Simulation summary

HSE06 predicts that PbSc2RuO6 (R3, no. 146) (+2% equibiaxial strain in (0001)) has a largest spin moment on one atom of 1.349 μB, an energy relative to the unstrained cell of 8.607 meV/atom and a mean in-plane stress, positive in tension of 5.418 GPa.